First-principles data

Crystal; Symmetry; Theory; Sr-4d N(E_F) per eV per Sr atom; Ni-3d N(E_F) per eV per Ni atom; Ge-4s N(E_F) per eV per Ge atom; Ge-4p N(E_F) per eV per Ge atom; P-3p N(E_F) per eV per P atom
Sr2Ni4GeP3; P4mm; r2SCAN; 0.39; 0.71; 0.049; 0.38; 0.49